Relaxed structures from a DFT study of these cases:
- a C vacancy with added 2 H near the interface of SiO2 on the polar faces of 4H-SiC
- a C vacancy near the interface of SiO2 on the polar faces of 4H-SiC

They can include metastable forms and reference structures, such as a clean host or a free molecule. Learned potentials proposed many of the starting structures, and made any amorphous part.

A periodic cell (C90H10O63Si120, charge +1, net moment 1 μB), relaxed in r2SCAN:
283
Lattice="11.0972 0 0 -0.4268 11.089 0 -0.8096 0.6209 25.9901" pbc="T T T"
C 4.076 4.636 0.493
C 4.944 1.635 0.632
C 3.186 7.625 0.613
C 10.866 0.108 0.745
C 7.976 1.039 0.716
C 1.899 2.381 0.742
C 0.986 5.301 0.713
C 6.174 6.864 0.683
C 8.293 9.025 0.687
C 2.331 10.559 0.74
C 10.028 3.05 0.769
C 7.048 3.89 0.758
C 9.199 6.067 0.799
C 0.198 8.288 0.788
C 5.318 9.815 0.767
Si 3.639 2.899 1.213
Si 2.769 5.854 1.151
Si 7.049 10.319 1.247
Si 6.611 2.175 1.322
Si 5.754 5.132 1.272
Si 7.869 7.321 1.335
Si 4.893 8.084 1.313
Si 1.91 8.817 1.323
Si 4.047 11.042 1.339
Si 1.473 0.659 1.358
Si 0.619 3.578 1.363
Si 8.754 4.319 1.367
Si -0.21 6.585 1.419
Si 9.998 9.498 1.359
Si 9.65 1.361 1.472
C 3.634 2.899 3.145
C 2.766 5.845 3.112
C 1.484 0.667 3.244
C 6.613 2.152 3.214
C 0.635 3.608 3.247
C 8.754 4.362 3.242
C 5.746 5.115 3.177
C 7.891 7.32 3.223
C 4.895 8.072 3.202
C 1.919 8.805 3.218
C 10.016 9.52 3.247
C 7.051 10.31 3.173
C 4.049 11.035 3.223
C 9.622 1.385 3.309
C -0.205 6.573 3.277
Si 6.188 0.427 3.83
Si 3.199 1.178 3.83
Si 5.326 3.391 3.811
Si 2.355 4.128 3.798
Si 7.455 5.595 3.835
Si 4.464 6.342 3.805
Si 1.513 7.072 3.835
Si 6.607 8.572 3.819
Si 3.621 9.303 3.841
Si 0.228 1.895 3.901
Si 8.326 2.636 3.853
Si 10.464 4.845 3.873
Si 9.598 7.804 3.874
Si 0.634 10.026 3.864
Si 8.742 10.751 3.879
C 6.187 0.42 5.728
C 3.199 1.173 5.741
C 8.336 2.64 5.729
C 5.333 3.386 5.715
C 2.358 4.129 5.718
C 7.46 5.598 5.735
C 4.469 6.345 5.719
C 1.51 7.073 5.74
C 6.604 8.567 5.728
C 3.62 9.298 5.741
C 0.221 1.897 5.784
C 10.466 4.851 5.759
C 9.6 7.808 5.764
C 0.636 10.03 5.768
C 8.738 10.757 5.769
Si 6.631 2.151 6.301
Si 3.629 2.899 6.343
Si 5.746 5.115 6.342
Si 4.05 11.018 6.344
Si 1.498 0.668 6.391
Si 9.599 1.398 6.367
Si 0.66 3.628 6.37
Si 8.752 4.365 6.35
Si 2.779 5.845 6.37
Si -0.199 6.58 6.361
Si 7.879 7.33 6.353
Si 4.899 8.069 6.359
Si 1.921 8.797 6.377
Si 10.024 9.533 6.389
Si 7.027 10.281 6.379
C 6.65 2.154 8.163
C 8.758 4.365 8.237
C 5.741 5.118 8.239
C -0.197 6.583 8.245
C 7.872 7.339 8.238
C 1.496 0.671 8.297
C 9.595 1.397 8.251
C 3.636 2.89 8.259
C 0.672 3.624 8.261
C 2.777 5.837 8.282
C 4.894 8.072 8.269
C 1.919 8.796 8.278
C 10.02 9.539 8.283
C 7.018 10.29 8.286
C 4.042 11.013 8.253
Si 4.96 1.657 8.72
Si 10.061 3.11 8.844
Si 7.021 3.873 8.804
Si 9.177 6.122 8.823
Si 7.886 0.933 8.888
Si 1.943 2.396 8.923
Si 4.053 4.603 8.911
Si 1.067 5.346 8.909
Si 6.173 6.841 8.885
Si 3.197 7.563 8.916
Si 0.204 8.302 8.9
Si 8.301 9.055 8.902
Si 5.309 9.796 8.916
Si 2.339 10.519 8.91
Si -0.655 11.269 8.905
H 5.289 1.754 10.198
C 10.067 3.098 10.714
C 7.008 3.892 10.667
C 9.164 6.132 10.679
C 7.837 0.954 10.821
C 1.954 2.393 10.847
C 4.054 4.584 10.835
C 1.056 5.338 10.829
C 6.16 6.848 10.792
C 3.188 7.556 10.834
C 0.173 8.286 10.797
C 8.275 9.066 10.803
C 5.274 9.83 10.842
C 2.275 10.48 10.811
C -0.684 11.281 10.806
Si 8.759 4.375 11.11
Si 1.455 0.665 11.432
Si 5.777 5.108 11.404
Si -0.263 6.559 11.41
Si 7.878 7.312 11.399
Si 1.862 8.76 11.441
Si 9.999 9.545 11.409
H 4.274 1.334 11.515
Si 9.581 1.439 11.466
Si 6.697 2.282 11.512
Si 0.615 3.623 11.475
Si 2.758 5.834 11.479
Si 4.887 8.061 11.487
Si 6.998 10.303 11.457
Si 3.892 10.848 11.616
Si 3.557 2.965 11.655
C 8.732 4.332 12.837
C 1.471 0.669 13.289
C 5.812 5.075 13.285
C -0.295 6.528 13.315
C 7.894 7.27 13.296
C 1.863 8.78 13.32
C 10.005 9.557 13.279
C 7.008 10.28 13.343
C 9.576 1.449 13.442
C 6.607 2.171 13.415
C 0.559 3.619 13.428
C 2.775 5.847 13.386
C 4.908 8.045 13.43
C 3.991 10.927 13.495
C 3.565 2.923 13.56
Si 7.634 5.439 13.816
Si 8.362 2.88 13.917
Si 10.189 4.792 13.87
Si 1.406 7.06 13.929
Si 9.587 7.813 13.869
Si 0.603 10.034 13.915
Si 6.159 0.408 13.999
Si 3.142 1.127 14.028
Si 0.217 1.867 14.017
Si 5.348 3.42 14.011
Si 4.548 6.289 13.952
Si 6.655 8.521 13.985
Si 8.72 10.773 13.951
Si 2.217 4.203 14.105
Si 3.534 9.172 14.1
C 8.72 4.417 15.168
H 1.252 7.125 15.376
O 9.527 7.948 15.498
O 6.05 0.447 15.607
O 2.934 1.015 15.65
O 5.537 3.635 15.632
O 4.778 6.154 15.578
O 6.979 8.565 15.613
O 0.651 10.206 15.559
O 8.723 10.519 15.58
O 0.415 1.654 15.674
O 1.932 4.496 15.704
O 3.294 8.894 15.7
Si 8.477 9.009 16.16
Si 1.502 0.534 16.268
H 8.699 4.458 16.254
Si 5.173 4.915 16.564
H 10.402 1.798 17.12
Si 6.217 0.746 17.178
Si 2.369 5.118 17.15
O 2.416 6.732 17.153
Si 3.06 8.222 17.176
O 7.449 1.776 17.327
O 3.854 4.543 17.417
O 6.25 5.298 17.695
O 8.744 8.961 17.724
O 4.882 1.458 17.769
O 4.533 8.156 17.819
O 6.064 10.393 17.877
O 1.2 11.498 17.862
O 10.014 1.546 17.969
O 2.08 9.104 18.109
Si 8.6 2.16 18.401
O 1.477 4.553 18.368
O 8.705 3.784 18.52
O 8.943 6.486 18.713
Si 5.567 9.058 18.664
Si 8.383 7.989 18.966
Si 1.464 10.324 18.982
O 6.771 8.063 19.069
Si 4.552 2.21 19.174
O 2.987 2.583 19.303
Si 5.877 5.042 19.297
O 5.479 3.485 19.436
Si 8.701 5.079 19.498
Si 1.874 3.677 19.692
O 0.044 10.014 19.666
O 8.152 1.453 19.786
H 4.824 5.931 19.776
O 4.831 9.548 19.998
O 0.524 2.968 20.237
O 7.231 5.231 20.163
O 2.491 10.674 20.204
O 4.97 1.154 20.314
O 9.033 8.594 20.301
O 9.812 4.867 20.642
Si 4.047 10.761 20.699
Si 10.078 9.698 20.84
O 2.433 4.638 20.9
Si 8.659 1.173 21.291
Si -0.523 3.602 21.317
O 9.249 10.998 21.328
O 9.498 2.49 21.743
O 1.06 6.706 21.75
O -0.229 9.037 22.089
O 7.342 0.929 22.215
Si 1.649 5.255 22.186
O 4.516 10.657 22.245
O 0.402 4.232 22.514
Si 0.203 7.644 22.756
Si 5.623 11.518 23.077
O 9.974 6.799 23.192
O 2.534 5.525 23.514
O 5.229 1.572 23.836
O 1.151 7.92 24.046
O 8.841 4.464 24.089
O 4.111 3.704 24.208
O 9.788 2.036 24.308
O 5.095 5.989 24.3
O 3.95 8.181 24.255
O 6.694 8.245 24.261
O 2.405 10.117 24.321
O 8.72 10.378 24.317
O 6.169 10.651 24.314
O 0.012 11.23 24.317
O 2.626 1.587 24.354
Si 9.602 5.88 24.459
Si 3.691 5.181 24.596
Si 4.078 2.21 24.738
Si 5.337 7.513 24.802
Si 2.456 8.562 24.752
Si 7.332 9.667 24.822
Si 1.511 11.318 24.885
Si 9.647 11.625 24.869
Si 8.814 3.123 25.029
O 7.464 2.138 25.309
O -0.082 5.663 25.275
O 8.566 6.774 25.342
H 1.007 3.013 25.637
H 6.27 4.502 25.653
H -0.632 8.861 25.683
H 4.474 10.445 25.665

A periodic cell (C90H10O63Si120, charge -1, net moment 1 μB), relaxed in r2SCAN:
283
Lattice="11.0972 0 0 -0.4268 11.089 0 -0.8096 0.6209 25.9901" pbc="T T T"
C 4.068 4.634 0.491
C 4.938 1.633 0.63
C 3.178 7.622 0.612
C 10.858 0.106 0.745
C 7.969 1.037 0.717
C 1.892 2.379 0.741
C 0.979 5.298 0.713
C 6.167 6.861 0.681
C 8.284 9.023 0.685
C 2.324 10.557 0.739
C 10.021 3.049 0.767
C 7.041 3.888 0.756
C 9.191 6.065 0.797
C 0.189 8.285 0.785
C 5.311 9.813 0.764
Si 3.631 2.896 1.221
Si 2.761 5.851 1.159
Si 6.605 2.172 1.329
Si 5.747 5.128 1.279
Si 7.862 7.318 1.34
Si 4.886 8.082 1.318
Si 1.901 8.815 1.328
Si 7.042 10.317 1.256
Si 4.04 11.039 1.345
Si 1.466 0.658 1.364
Si 0.613 3.575 1.37
Si 8.746 4.316 1.373
Si -0.218 6.582 1.423
Si 9.991 9.495 1.365
Si 9.642 1.36 1.478
C 3.627 2.897 3.143
C 2.758 5.842 3.108
C 1.476 0.665 3.241
C 6.606 2.149 3.212
C 0.626 3.605 3.244
C 8.746 4.357 3.241
C 5.738 5.111 3.175
C 7.884 7.317 3.22
C 4.888 8.067 3.197
C 1.91 8.802 3.212
C 10.008 9.518 3.244
C 7.044 10.307 3.172
C 4.042 11.031 3.22
C 9.614 1.383 3.309
C -0.214 6.569 3.273
Si 6.181 0.425 3.841
Si 3.192 1.175 3.84
Si 5.319 3.386 3.822
Si 2.346 4.125 3.807
Si 7.447 5.592 3.845
Si 4.457 6.338 3.812
Si 1.504 7.069 3.841
Si 6.6 8.568 3.828
Si 3.613 9.298 3.845
Si 0.22 1.892 3.911
Si 8.316 2.632 3.867
Si 10.455 4.841 3.882
Si 9.59 7.802 3.882
Si 0.627 10.024 3.871
Si 8.735 10.749 3.889
C 6.18 0.414 5.726
C 3.192 1.17 5.736
C 8.324 2.635 5.733
C 5.325 3.382 5.714
C 2.348 4.127 5.711
C 7.452 5.595 5.733
C 4.463 6.339 5.714
C 1.5 7.07 5.734
C 6.598 8.564 5.726
C 3.612 9.288 5.728
C 0.212 1.894 5.784
C 10.455 4.848 5.758
C 9.593 7.807 5.761
C 0.63 10.029 5.764
C 8.732 10.754 5.768
Si 6.617 2.144 6.33
Si 1.494 0.668 6.405
Si 9.589 1.396 6.386
Si 3.619 2.898 6.36
Si 0.651 3.626 6.382
Si 8.74 4.36 6.367
Si 5.739 5.108 6.356
Si 2.77 5.842 6.377
Si -0.208 6.576 6.371
Si 7.873 7.327 6.364
Si 4.891 8.062 6.366
Si 1.914 8.793 6.384
Si 10.018 9.532 6.4
Si 7.021 10.279 6.393
Si 4.041 11.007 6.351
C 6.626 2.143 8.18
C 3.624 2.895 8.248
C 8.743 4.359 8.239
C 5.737 5.112 8.236
C -0.206 6.581 8.243
C 7.869 7.336 8.237
C 4.032 10.99 8.226
C 1.494 0.672 8.293
C 9.585 1.395 8.255
C 0.661 3.625 8.258
C 2.768 5.838 8.271
C 4.891 8.061 8.26
C 1.912 8.791 8.269
C 10.017 9.54 8.28
C 7.015 10.287 8.283
Si 4.922 1.636 8.746
Si 7.003 3.858 8.842
Si 9.168 6.112 8.836
Si 7.871 0.933 8.928
Si 1.94 2.403 8.947
Si 10.051 3.109 8.859
Si 4.047 4.609 8.927
Si 1.062 5.345 8.916
Si 6.17 6.83 8.896
Si 3.192 7.562 8.921
Si 0.201 8.3 8.906
Si 8.299 9.055 8.911
Si 5.307 9.785 8.921
Si 2.338 10.515 8.921
Si -0.655 11.274 8.918
H 5.185 1.593 10.215
C 10.063 3.103 10.718
C 6.999 3.862 10.688
C 9.162 6.121 10.684
C 7.838 0.96 10.835
C 1.965 2.424 10.847
C 4.044 4.652 10.824
C 1.055 5.346 10.823
C 6.172 6.836 10.792
C 3.186 7.57 10.826
C 0.179 8.287 10.794
C 8.289 9.065 10.802
C 5.299 9.779 10.826
C 2.297 10.477 10.804
C -0.665 11.29 10.807
Si 8.732 4.35 11.121
Si 1.494 0.689 11.415
H 4.124 1.308 11.448
Si 5.78 5.091 11.399
Si -0.261 6.558 11.405
Si 7.884 7.311 11.395
Si 1.877 8.781 11.428
Si 10.012 9.555 11.402
Si 7.001 10.315 11.443
Si 9.561 1.442 11.458
Si 0.635 3.615 11.463
Si 2.766 5.844 11.464
Si 4.897 8.056 11.471
Si 6.474 2.226 11.557
Si 3.738 2.937 11.612
Si 3.973 10.898 11.584
C 8.742 4.335 12.85
C 1.492 0.679 13.281
C 5.822 5.076 13.295
C -0.282 6.537 13.307
C 7.905 7.277 13.293
C 1.874 8.789 13.31
C 10.018 9.564 13.275
C 7.019 10.283 13.337
C 9.593 1.455 13.437
C 0.573 3.628 13.421
C 2.783 5.856 13.377
C 4.918 8.047 13.42
C 6.657 2.182 13.51
C 4.012 10.934 13.496
C 3.582 2.94 13.577
Si 7.647 5.441 13.82
Si 8.37 2.882 13.931
Si 10.205 4.799 13.865
Si 4.553 6.292 13.938
Si 1.42 7.068 13.912
Si 9.599 7.819 13.856
Si 0.621 10.047 13.896
Si 8.729 10.785 13.936
Si 6.171 0.423 13.999
Si 3.171 1.147 14.004
Si 0.231 1.875 13.994
Si 5.362 3.411 14.024
Si 6.661 8.529 13.967
Si 2.245 4.195 14.081
Si 3.551 9.194 14.075
C 8.763 4.443 15.177
H 1.26 7.138 15.361
O 9.538 7.954 15.493
O 6.058 0.372 15.625
O 2.951 1.018 15.64
O 4.76 6.176 15.581
O 6.983 8.565 15.608
O 0.663 10.209 15.55
O 8.73 10.524 15.575
O 0.42 1.658 15.666
O 5.541 3.659 15.66
O 1.944 4.513 15.696
O 3.306 8.895 15.689
Si 8.48 9.012 16.136
Si 1.517 0.544 16.236
H 8.758 4.508 16.262
Si 5.168 4.941 16.56
H 10.388 1.756 17.08
Si 2.371 5.132 17.131
Si 6.213 0.732 17.168
O 2.406 6.747 17.173
Si 3.065 8.23 17.152
O 7.436 1.775 17.331
O 3.857 4.576 17.442
O 6.24 5.332 17.706
O 8.732 8.96 17.711
O 4.878 1.452 17.764
O 4.531 8.164 17.825
O 1.2 11.51 17.845
O 6.067 10.407 17.929
O 10.014 1.559 17.953
O 2.093 9.115 18.104
Si 8.596 2.16 18.383
O 1.478 4.561 18.36
O 8.695 3.782 18.53
O 8.935 6.487 18.718
Si 5.56 9.059 18.673
Si 8.377 7.995 18.95
Si 1.47 10.34 18.955
O 6.767 8.067 19.089
Si 4.557 2.213 19.158
O 2.992 2.589 19.308
Si 5.866 5.049 19.293
O 5.484 3.487 19.432
Si 8.687 5.081 19.496
Si 1.876 3.686 19.674
O 0.054 10.027 19.661
O 8.164 1.454 19.779
H 4.815 5.925 19.803
O 4.82 9.536 20.017
O 0.526 2.978 20.229
O 7.22 5.233 20.169
O 2.488 10.693 20.192
O 4.976 1.159 20.305
O 9.041 8.597 20.284
O 9.801 4.869 20.644
Si 4.044 10.768 20.688
Si 10.084 9.701 20.823
O 2.43 4.641 20.896
Si 8.663 1.173 21.28
Si -0.525 3.605 21.305
O 9.25 10.995 21.325
O 9.506 2.486 21.74
O 1.053 6.705 21.747
O -0.233 9.034 22.079
O 7.343 0.934 22.209
Si 1.646 5.253 22.18
O 4.505 10.676 22.241
O 0.398 4.232 22.508
Si 0.196 7.643 22.751
Si 5.62 11.527 23.069
O 9.967 6.799 23.191
O 2.528 5.525 23.51
O 5.232 1.582 23.834
O 1.145 7.918 24.04
O 8.839 4.46 24.085
O 4.097 3.702 24.205
O 2.627 1.579 24.348
O 9.783 2.034 24.307
O 5.085 5.988 24.295
O 3.941 8.178 24.253
O 6.682 8.247 24.259
O 2.393 10.113 24.318
O 8.712 10.378 24.316
O 6.164 10.653 24.302
O 0.006 11.232 24.315
Si 9.596 5.878 24.46
Si 3.681 5.18 24.6
Si 4.075 2.209 24.742
Si 5.328 7.511 24.806
Si 2.448 8.559 24.756
Si 7.322 9.67 24.824
Si 1.505 11.315 24.89
Si 9.641 11.624 24.874
Si 8.81 3.121 25.033
O 7.46 2.136 25.307
O -0.088 5.667 25.271
O 8.552 6.766 25.337
H 1 3.012 25.636
H 6.264 4.498 25.652
H -0.643 8.859 25.68
H 4.469 10.444 25.662

A periodic cell (C90H10O63Si120), relaxed in r2SCAN:
283
Lattice="11.0972 0 0 -0.4268 11.089 0 -0.8096 0.6209 25.9901" pbc="T T T"
C 4.07 4.637 0.489
C 4.938 1.636 0.629
C 3.179 7.626 0.61
C 10.859 0.109 0.743
C 7.97 1.04 0.715
C 1.893 2.382 0.739
C 0.98 5.301 0.711
C 6.168 6.865 0.679
C 8.286 9.025 0.684
C 2.325 10.56 0.737
C 10.022 3.051 0.766
C 7.043 3.891 0.754
C 9.192 6.068 0.796
C 0.19 8.288 0.785
C 5.312 9.816 0.764
Si 3.632 2.9 1.214
Si 2.762 5.855 1.152
Si 7.043 10.32 1.25
Si 6.605 2.175 1.323
Si 5.749 5.132 1.272
Si 7.863 7.322 1.336
Si 4.888 8.085 1.312
Si 1.902 8.818 1.323
Si 4.041 11.043 1.34
Si 1.467 0.66 1.359
Si 0.613 3.578 1.364
Si 8.747 4.319 1.368
Si -0.217 6.585 1.419
Si 9.992 9.498 1.361
Si 9.643 1.362 1.473
C 3.628 2.9 3.14
C 2.76 5.846 3.106
C 1.476 0.668 3.24
C 6.607 2.153 3.209
C 0.627 3.608 3.243
C 8.748 4.362 3.239
C 5.74 5.116 3.172
C 7.885 7.321 3.22
C 4.889 8.071 3.196
C 1.911 8.805 3.212
C 10.009 9.521 3.245
C 7.045 10.311 3.171
C 4.043 11.035 3.218
C 9.616 1.385 3.308
C -0.213 6.573 3.273
Si 6.182 0.428 3.832
Si 3.192 1.179 3.831
Si 5.321 3.392 3.81
Si 2.347 4.129 3.798
Si 7.45 5.596 3.838
Si 4.458 6.342 3.805
Si 1.505 7.072 3.835
Si 6.601 8.572 3.822
Si 3.614 9.301 3.838
Si 0.221 1.895 3.906
Si 8.319 2.636 3.856
Si 10.457 4.844 3.877
Si 9.591 7.805 3.877
Si 0.628 10.027 3.866
Si 8.735 10.752 3.884
C 6.179 0.42 5.723
C 3.192 1.174 5.734
C 8.329 2.641 5.727
C 5.327 3.389 5.706
C 2.349 4.132 5.707
C 7.456 5.599 5.732
C 4.464 6.344 5.712
C 1.502 7.073 5.733
C 6.598 8.569 5.727
C 3.612 9.292 5.728
C 0.213 1.896 5.786
C 10.46 4.85 5.758
C 9.595 7.81 5.762
C 0.63 10.031 5.765
C 8.731 10.758 5.77
Si 6.623 2.154 6.306
Si 3.62 2.906 6.338
Si 5.742 5.115 6.344
Si 4.039 11.01 6.339
Si 1.493 0.67 6.399
Si 9.588 1.399 6.38
Si 0.655 3.627 6.378
Si 8.746 4.365 6.359
Si 2.773 5.845 6.37
Si -0.205 6.578 6.365
Si 7.875 7.332 6.358
Si 4.891 8.067 6.36
Si 1.914 8.794 6.377
Si 10.018 9.535 6.395
Si 7.019 10.284 6.387
C 6.634 2.159 8.158
C 3.631 2.903 8.232
C 8.752 4.363 8.239
C 5.741 5.122 8.231
C -0.201 6.581 8.244
C 7.871 7.343 8.238
C 4.028 10.997 8.227
C 1.492 0.673 8.297
C 9.578 1.398 8.261
C 0.672 3.62 8.264
C 2.772 5.839 8.271
C 4.888 8.068 8.262
C 1.91 8.791 8.27
C 10.016 9.543 8.283
C 7.008 10.294 8.288
Si 4.932 1.647 8.688
Si 7.011 3.873 8.82
Si 9.172 6.12 8.829
Si 7.856 0.945 8.915
Si 1.961 2.397 8.937
Si 10.06 3.109 8.855
Si 4.055 4.612 8.914
Si 1.067 5.344 8.912
Si 6.172 6.842 8.887
Si 3.191 7.562 8.917
Si 0.198 8.3 8.902
Si 8.296 9.063 8.907
Si 5.299 9.792 8.917
Si 2.331 10.511 8.912
Si -0.661 11.277 8.915
H 5.144 1.683 10.136
C 10.089 3.098 10.72
C 7.016 3.908 10.675
C 9.165 6.132 10.681
C 7.758 0.992 10.842
C 4.064 4.648 10.823
C 1.064 5.337 10.826
C 6.173 6.859 10.79
C 3.183 7.562 10.83
C 0.164 8.279 10.796
C 8.277 9.083 10.804
C 5.275 9.794 10.837
C 2.255 10.449 10.806
C -0.689 11.299 10.81
C 2.055 2.392 10.853
Si 8.761 4.367 11.116
Si 1.483 0.679 11.425
H 4.348 1.163 11.428
Si 5.789 5.128 11.399
Si -0.26 6.551 11.408
Si 7.886 7.323 11.397
Si 1.853 8.752 11.435
Si 10.003 9.556 11.407
Si 9.541 1.453 11.468
Si 0.672 3.604 11.47
Si 2.77 5.838 11.468
Si 4.891 8.052 11.479
Si 6.981 10.322 11.455
Si 6.49 2.346 11.56
Si 3.808 2.961 11.641
Si 3.889 10.795 11.612
C 8.745 4.328 12.844
C 1.486 0.67 13.286
C 5.825 5.075 13.296
C -0.285 6.526 13.311
C 7.904 7.275 13.293
C 1.867 8.773 13.319
C 10.014 9.559 13.278
C 7.011 10.281 13.344
C 9.584 1.452 13.444
C 0.582 3.615 13.423
C 2.786 5.844 13.38
C 4.914 8.04 13.426
C 6.636 2.18 13.486
C 3.998 10.908 13.506
C 3.599 2.925 13.576
Si 7.65 5.439 13.817
Si 8.369 2.878 13.928
Si 10.208 4.787 13.864
Si 4.555 6.287 13.949
Si 1.417 7.052 13.923
Si 9.598 7.814 13.863
Si 0.615 10.036 13.907
Si 8.725 10.778 13.945
Si 6.164 0.411 14.009
Si 3.163 1.132 14.017
Si 0.229 1.866 14.004
Si 5.368 3.418 14.05
Si 6.659 8.522 13.976
Si 2.249 4.187 14.09
Si 3.542 9.17 14.1
C 8.75 4.424 15.172
H 1.259 7.115 15.371
O 9.536 7.948 15.496
O 6.042 0.4 15.624
O 2.944 1.017 15.646
O 4.768 6.17 15.586
O 6.982 8.559 15.611
O 0.661 10.204 15.556
O 8.726 10.518 15.579
O 0.417 1.651 15.669
O 5.559 3.664 15.673
O 1.957 4.493 15.698
O 3.296 8.88 15.704
Si 8.479 9.006 16.149
Si 1.511 0.537 16.252
H 8.739 4.477 16.257
Si 5.174 4.945 16.581
H 10.393 1.773 17.102
Si 2.371 5.117 17.142
Si 6.213 0.732 17.179
O 2.401 6.733 17.171
Si 3.057 8.217 17.174
O 7.444 1.765 17.328
O 3.859 4.568 17.444
O 6.243 5.338 17.721
O 8.735 8.956 17.719
O 4.881 1.452 17.773
O 4.527 8.151 17.833
O 6.062 10.392 17.909
O 1.202 11.502 17.853
O 10.014 1.553 17.966
O 2.084 9.105 18.114
Si 8.595 2.157 18.393
O 1.474 4.542 18.359
O 8.691 3.781 18.524
O 8.936 6.483 18.717
Si 5.56 9.052 18.676
Si 8.378 7.988 18.961
Si 1.466 10.333 18.971
O 6.767 8.062 19.087
Si 4.559 2.212 19.172
O 2.994 2.586 19.31
Si 5.874 5.048 19.313
O 5.489 3.484 19.434
Si 8.694 5.077 19.499
Si 1.875 3.677 19.683
O 0.047 10.024 19.665
O 8.153 1.453 19.783
H 4.82 5.921 19.821
O 4.822 9.539 20.014
O 0.529 2.964 20.237
O 7.231 5.229 20.18
O 2.488 10.686 20.2
O 4.976 1.155 20.314
O 9.039 8.592 20.293
O 9.815 4.863 20.636
Si 4.044 10.764 20.697
Si 10.079 9.7 20.833
O 2.428 4.642 20.893
Si 8.658 1.172 21.286
Si -0.521 3.599 21.311
O 9.245 10.995 21.326
O 9.501 2.487 21.741
O 1.053 6.707 21.746
O -0.232 9.038 22.085
O 7.34 0.932 22.213
Si 1.645 5.255 22.18
O 4.507 10.667 22.248
O 0.4 4.231 22.51
Si 0.197 7.644 22.753
Si 5.62 11.524 23.075
O 9.967 6.8 23.19
O 2.529 5.528 23.508
O 5.229 1.58 23.834
O 1.145 7.919 24.042
O 8.837 4.464 24.085
O 4.1 3.705 24.203
O 2.624 1.584 24.348
O 9.784 2.037 24.306
O 5.088 5.99 24.294
O 3.943 8.181 24.252
O 6.686 8.249 24.257
O 2.395 10.116 24.317
O 8.714 10.38 24.315
O 6.164 10.655 24.31
O 0.006 11.233 24.314
Si 9.595 5.88 24.458
Si 3.683 5.183 24.595
Si 4.073 2.212 24.738
Si 5.331 7.515 24.801
Si 2.449 8.562 24.752
Si 7.325 9.67 24.822
Si 1.505 11.318 24.885
Si 9.641 11.626 24.87
Si 8.809 3.124 25.029
O 7.46 2.138 25.306
O -0.088 5.666 25.271
O 8.556 6.772 25.338
H 0.999 3.014 25.634
H 6.266 4.502 25.649
H -0.643 8.862 25.68
H 4.47 10.447 25.661
